- CH2CH/RhAl(110) adsorption system (Al/Rh-terminated, 15.8 Al/nm² preadsorbed), cell cross-section 1.01 nm^2: rev-vdW-DF2 (remark: the surface itself rearranges) shortest bond from adsorbate C to surface Al 1.99 Å, longest C-H bond length within the adsorbate 1.11 Å, C-C bond length within the adsorbate 1.54 Å
- CHCCHCC/CoAl(110) adsorption system (Al/Co-terminated, 14.3 Al/nm² preadsorbed), cell cross-section 0.91 nm^2: rev-vdW-DF2 (remark: the surface itself rearranges) shortest bond from adsorbate C to surface Al 1.99 Å, longest C-C bond length within the adsorbate 1.43 Å, longest C-H bond length within the adsorbate 1.11 Å